1. unsupported (101) nanosheet comprising 6 cationic layers of t-HfO2 (P42/nmc), indexed on a 3.6 × 3.6 × 5.2 Å cell, bare, doped with 1 Ce for Hf per 45 Å² cell, dopants in the second cation layer: r2SCAN on r2SCAN+rVV10 geometries (remark: the same calculation in r2SCAN+rVV10 missed its lab check; the doped film is only metastable) segregation energy from the film's middle (negative if favorable) -0.029 eV per Ce